First-principles data

ZrGeSe3S (space group Cmc21) was studied in HSE06 + spin-orbit coupling, where its undoped Seebeck coefficient (600 K) equals 110 μV/K and its undoped Seebeck coefficient (900 K) equals 64 μV/K.